First-principles data

At the HSE06 ΔSCF level, a Ga atom (bonded to 3 O at 1.82 to 1.84 Å and 1 N at 1.86 Å; bonded to the added N; 6.8 Å into the amorphous InGa3Zn2O8 from the interface) at an O vacancy with added N (charge -1; 6.2 Å into the amorphous InGa3Zn2O8 from the interface) in a stack of amorphous HfO2 on amorphous InGa3Zn2O8 (remark: atoms' shifts narrowly missed their lab check; one small model of the interface; includes a wider rearrangement of the stack) shows a change in the same atom's Ga 2p binding energy on introducing the defect of -0.88 eV.